Within harmonic transition-state theory on RPBE//rev-vdW-DF2, the reaction Ru(dmbd)(CO)3* → Ru(CO)3* + dmbd* on Ru(10-11) (dmbd: 2,3-dimethylbutadiene) (remark: it probably has a faster way to split; only an estimate, as no saddle converged) is found to have a log10 of the forward rate constant in s⁻¹ at 200 °C of 9.0, a log10 of the forward rate constant in s⁻¹ at 300 °C of 10.0, a log10 of the forward rate constant in s⁻¹ at 400 °C of 10.7 and a log10 of the reactive sticking probability at 300 °C of 0.0. The reaction N-H* + Mo(NMe2)4 → N-Mo(NMe2)3* + HNMe2 (Mo(NMe2)4 = tetrakis(dimethylamido)molybdenum) at a full inhibitor layer of acetylacetone (enol) (bound by Hacac + NH2* → C5H7O2* + NH3; 3.4 per nm²), less one molecule per cell, on amorphous Si3N4 surface with 4.3 NH2 nm⁻² and 4.3 NH nm⁻² (1.16 nm² supercell, gas pressure 10 Pa) was studied in transition-state theory on r²SCAN+rVV10 (remark: not checked against measurements; its edge-sharing tetrahedra may be unusually reactive; one patch of a glass that a learned potential made; the slab has a lower form; with estimated vibrations), where its Arrhenius parameter E_a for the rate constant from the adsorbed state at 250 °C equals 3.67 eV, its log10 of the pre-exponential factor for the reaction from the adsorbed state in s⁻¹ at 250 °C equals 13.1, its base-10 logarithm of the unimolecular rate constant from the adsorbed state in s⁻¹ at 250 °C equals -22.2 and its log10 of the reactive sticking coefficient at 250 °C equals -32.3. Within DD-PBE0, interstitial O in amorphous In-Ga-Zn oxide (In:Ga:Zn = 2:1:3) (at a site where it rests at charge 0 as a peroxide ion, with O bonded to In at 2.16 Å, In at 2.25 Å, In at 2.29 Å, and O bonded to Zn at 2.07 Å, Zn at 2.10 Å) (remark: a learned potential made the glass; not checked against measurements, and a related check on crystals missed; a single hole may be bound too weakly; one site in one model; a lower form of another sort isn't counted) is found to have a (0/-) thermodynamic transition level below the conduction band edge of 0.64 eV and a (0/-) thermodynamic transition level above the valence band edge of 2.37 eV. a single Al adatom on Si(100)-(2×1):H (1 H per Si dimer atom) was studied in transition-state theory on HSE06//r²SCAN+rVV10 with r²SCAN+rVV10's prefactor (remark: the same calculation in r2SCAN+rVV10 missed its lab check on barriers), where its hop frequency per pathway in the second easiest direction at 25 °C equals 2.6e+08 s⁻¹, its hop frequency per pathway in the second easiest direction at 100 °C equals 1.7e+09 s⁻¹, its hop frequency per pathway in the second easiest direction at 250 °C equals 1.4e+10 s⁻¹ and its hop frequency per pathway in the second easiest direction at 400 °C equals 4.4e+10 s⁻¹. Within r²SCAN-D4//ωB97X-D3(BJ), the gas-phase ligand exchange BF3 + BCl3 → BClF2 + BCl2F (remark: not checked against measurements) is found to have a molar reaction enthalpy Δ_rH at T = 298 K of 2.9 kJ/mol. the cleavage of the Ga–O bond by H3PO4 in water for the GaF2(H2O)-OGa(OH)2(H2O) cluster model of Ga2O3 (plus 3 explicit H2O, etchant conc. 1 M, route beginning with attachment of the incoming group to the metal) was studied in ωB97M-V/C-PCM//B3LYP-D4 (remark: this method missed its lab check; includes the metal's uptake of water; the metal may hold too few waters; forms with a further bridge, which can be much lower, were left out), where its Gibbs free energy of the reactant complex relative to the separated reactants at 25 °C equals -22.0 kJ/mol, its free energy of the Ga–O bond-forming transition state TS1 relative to the isolated reactants at 25 °C equals 10.8 kJ/mol, its ΔG(INT1) at 25 °C relative to separated reactants (scissile bond intact, incoming non-water ligand coordinated to the metal) equals -32.7 kJ/mol, its TS2 free energy vs. free reactants (3 H transfers, 25 °C) equals -16.1 kJ/mol, its Gibbs free energy change at 25 °C from the separated reactants to the second intermediate, with the bond intact and a new non-water ligand on the metal center equals -68.7 kJ/mol and its TS3 free energy vs. free reactants (Ga-O bond rupture, 25 °C) equals -22.0 kJ/mol. Within optB88-vdW//rev-vdW-DF2, the elementary step CCCHCHO* + * → CHCHCC* + O* on Cu(111) (remark: the same calculation in rev-vdW-DF2 missed its lab check) is found to have a forward barrier E_a,fwd, referenced to the adsorbed reactant of 1.78 eV. the 180° (010) wall between ferroelectric domains of Pca21 orthorhombic HfO2 (with the tetragonal pattern reversed and the polar layers in register, which is locally Pbca, strained across the polar axis by 0% along a and +3% along b) was studied in r²SCAN+rVV10 (remark: not checked against measurements), where its calculated bandgap (of a single domain, on the supercell's k-mesh) equals 4.90 eV, its calculated bandgap (with the walls, on the supercell's k-mesh) equals 4.78 eV, its ΔE_VBM relative to a single domain equals -0.01 eV and its conduction band edge energy referenced to the single-domain conduction band edge equals -0.13 eV.